Simulation summary

(P2Cl2)(AsCl3)4 [P-1]
functional: rev-vdW-DF2
total magnetic moment per atom: 0.00 μB/atom

GaAl4B6 [R-3m]
functional: DFT-LDA
total magnetic moment per atom: 0.00 μB/atom

InSbS3 [R3m]
functional: r2SCAN+rVV10
total magnetic moment per atom: 0.00 μB/atom

Ba3Al3N5 [P213]
functional: r2SCAN meta-GGA
total magnetic moment per atom: 0.00 μB/atom

Al2Ta6O11 [P-3m1]
functional: r2SCAN meta-GGA
total magnetic moment per atom: 0.00 μB/atom

BeNiO2 [Fdd2]
functional: r2SCAN+U
total magnetic moment per atom: 0.50 μB/atom

CsPr2LuI2O12 [R-3]
functional: r2SCAN0
remark: 4f moments left out
total magnetic moment per atom: 0.00 μB/atom

BaHg2ZnTe4 [I-42m]
functional: r2SCAN+rVV10
total magnetic moment per atom: 0.00 μB/atom